Calculated properties

We ran r²SCAN on the (0001) facet of Y2O2(CN2) [P6_3/mmc, #194] (O-terminated, with Y beneath, from the bulk band edges) and found that its ionization potential is 6.2 eV.

When the (100) surface of CaZnO2 [Pna21] (ending in CaO over Zn) is calculated with r²SCAN, the filled surface states above valence top is 0.14 eV and the tensile surface stress averaged over directions is 0.0 N/m.

We ran r2SCAN with HSE06 band edges on the Ce self-interstitial in cubic CeO2 (in the growth that favours it most) (remark: further charges may be stable) and found that its formation energy with Fermi level at valence band top (charge +4) is -5.16 eV, its formation energy with Fermi level at valence band top (charge +3) is -2.85 eV and its formation energy with Fermi level at valence band top (charge +2) is -0.44 eV.

We ran r²SCAN on a random substitutional alloy of IrxRh1−xSi (x = 0.75) [Pnma, #62] and found that its mixing energy is -6.0 meV/atom, its interaction parameter is -0.064 eV per shared site, its density is 11.75 g/cm³ and its volume above Vegard's law is -0.1 %.

When Al on Si's site in Os2Si3 [Pbcn] (site 8d at 0.18 0.06 0.59) is calculated with DD-RSH-CAM, the transition level above valence band (0/-1) is 0.00 eV and the transition level below conduction band (0/-1) is 1.17 eV.

When the (1 1 0) Al2GeO5 surface [Cmcm, #63] (terminated by 2 O, with O beneath, from the bulk band edges) is calculated with r²SCAN, the ionization potential is 7.6 eV.

We ran r²SCAN on the (001) surface of Lu2Si2O7 [P21/c] (ending in half a plane of O over Si, O, Lu, O, O, O, Lu, O, Si and 2 O) and found that its surface energy is 1.6 J/m2.

When Ag2CdGeTe2Se2 [C2, #5] is calculated with r2SCAN+rVV10, the volume is 29 Å³/atom.

When Li substituting for Zn in ZnAu2F8 [P2_1/c, #14] is calculated with DD-RSH-CAM (remark: further charges may be stable), the transition level above valence band (0/-1) is 2.07 eV and the transition level below conduction band (0/-1) is 5.04 eV.

When Y(NO3)3 [P2_1/c, #14] is calculated with r2SCAN+rVV10, the exfoliation energy is 15.2 meV/Å², the exfoliation energy is 17 meV/atom, the layer ionisation energy is 8.62 eV, the layer electron affinity is 4.69 eV and the layer thickness between outermost nuclei is 9.58 Å.

We ran r²SCAN on the (1 0 0) Pt2Al surface [Pnma, #62] (Pt-terminated, with Pt and Al beneath) and found that its surface energy is 2.0 J/m2.

When the H interstitial in Y2TeSe2 [Immm, #71] (in the growth that favours it most) is calculated with r2SCAN+rVV10 with HSE06 band edges, the formation energy with Fermi level in mid gap is 1.35 eV.

When a S-on-Cd antisite in Cd3BeS4 [I-42m, #121] (site 2a at 0 0 0) is calculated with r2SCAN with HSE06 band edges (remark: further charges may be stable), the transition level above valence band (-1/-2) is 2.01 eV and the transition level below conduction band (-1/-2) is 0.70 eV.

We ran r²SCAN on a random alloy of Cr0.25Ti0.75N [Fm-3m] and found that its mean nearest neighbour distances (Cr–N) is 2.09 Å and its mean nearest neighbour distances (Ti–N) is 2.11 Å.

We ran HSE06 on the (110) surface of ZrRhBi [F-43m] (ending in ZrRhBi over ZrRhBi, from the bulk band edges) and found that its electron affinity is 2.9 eV.

When the (1 1 2) ordered MnGa0.25Al0.75 surface [Pmmm, #47] (Mn4GaAl3-terminated, with Mn4GaAl3 beneath) is calculated with r²SCAN, the surface energy is 1.5 J/m2.